Calculated properties

MACE-MPA-0 (machine-learned potential) run on Al8Cu3Co3 in P-1, #2, V_Co⁰ (13-fold site), 28-atom cell, from the pure elements finished: formation energy = 1.21 eV
r2SCAN+D3(BJ)-ATM run on ZrSb in Cmcm, neutral H interstitial, 36-atom cell finished: density of states within about 0.4 eV of the Fermi level = 0.515 states/eV per atom
PBEsol run on Al2Cr2V3 in R-3m, #166 finished: elastic constant C13 = 96.57 GPa, elastic constant C33 = 280.7 GPa, elastic constant C44 = 66.20 GPa, largest spin moment on one atom = 1.054 μB, Poisson's ratio (Hill average) = 0.297, longitudinal speed of sound in a polycrystal = 6.867 km/s
HSE06 run on Ag3Sc2Mg2 in R-3m, #166, (0001) face, 14.2 Å film finished: theoretical band gap = 0.00 eV